CuSnON (Pmc2_1, #26), temperature: 300, mass of: Sn, mass: 72.6 by Boltzmann equation in the hybrid HSE06, with Sn's mass set to 72.6 -> orientationally averaged κph at T = 300 K from the BTE with HSE06 force constants and an artificial mass for one element 9.51 W/mK, phonon thermal conductivity κph in the best heat-conducting direction at 300 K from HSE06 Boltzmann transport, with the mass of one atomic species altered 10.83 W/mK, lowest directional κL at 300 K from the HSE06 phonon Boltzmann transport equation with one element's mass modified 7.09 W/mK, κph along the most conductive direction divided by κph along the least conductive at 300 K (Peierls–Boltzmann equation, HSE06, one element's mass artificially changed) 1.53, average isotopically pure lattice thermal conductivity at 300 K (BTE, HSE06, atomic mass of one element changed) 9.72 W/mK, average phonon linewidth-to-frequency ratio at 300 K from the HSE06 Boltzmann transport equation with the mass of one element altered 1.51 %
ordered ZnTe0.5S0.5 (I-42d, #122), temperature: 300 by Boltzmann equation in r²SCAN -> average κL at 300 K (BTE, r2SCAN) 14.28 W/mK, lattice contribution to the thermal conductivity along the least conducting axis at 300 K, calculated by solving the BTE with the r²SCAN functional 14.18 W/mK, ratio of largest to smallest principal lattice thermal conductivity at 300 K from the phonon Boltzmann equation at the r²SCAN level 1.02, r2SCAN BTE mode-averaged phonon linewidth normalized by frequency at 300 K 1.53 %, coherence fraction κC/(κP + κC) at 300 K from r2SCAN BTE calculations 0.96 %
Ta8Al (R-3) by r²SCAN+D4 -> V/N 17.8 Å^3/atom
strontium zirconium niobium oxide Sr2ZrNb4O9 (P4/mmm, #123), (0 0 1) slab by r2SCAN -> surface energy σ 1.16 J/m²
Sr2P6O17 (P2_1, #4) by r2SCAN (remark: without LO-TO splitting) -> highest phonon wavenumber at q = 0 (without LO–TO splitting) 1340 cm^-1
fluorite cadmium fluoride by rev-vdW-DF2 -> calculated band gap 2.92 eV; vs expt.: band gap 8.0 eV (approximate value)
Y2MgSe4 (Fd-3m) by G₀W₀@r²SCAN (with r²SCAN's spin-orbit coupling added) -> calculated direct bandgap Eg,dir (G0W0 with SOC) 2.88 eV, calculated Eg,dir − Eg (G0W0+SOC) 0.00 eV
Ca3Au (Pm-3m) by r²SCAN, from the Fermi surface -> mean plasma energy ħω_p 1.93 eV
LaGeSbO6 (P312, #149) by r2SCAN -> E_f -2.36 eV atom⁻¹
LiMg6 intermetallic (P6_3/m, #176), spin-orbit: if heavy by linear response in r²SCAN -> electron-phonon coupling parameter λel-ph 0.22
Bi2In2S5 (P-3m1) by r²SCAN+rVV10 -> calculated density 6.13 g/cm³, formation energy with respect to competing phases 127 meV/atom, cohesion energy 3.34 eV atom⁻¹, DOS(EF) 0.13 per eV per atom
UAl intermetallic (Pmma, #51), (1 0 0) slab by r2SCAN -> electron work function 3.83 eV